Calculated properties

According to optB88-vdW//rev-vdW-DF2, the reaction SiCl3OC(CH3)(CHC(CH3)(O))* → acac* + SiCl3* on Co/Si-terminated CoSi2(110) (acac: acetylacetonate) (remark: the same calculation in rev-vdW-DF2 missed its lab check; a lower, chelated state may have been missed; only an estimate, as no saddle converged) has an intrinsic activation energy of the surface step, from the adsorbed reactant of 0.56 eV.